Calculated properties

Crystal; Space group; System; Method; Magnetic moment per atom [μ_B/atom]
tetragonal Mn2YSi2; I4/mmm; using the ScMn2Si2 cell parameters; WC; 0.6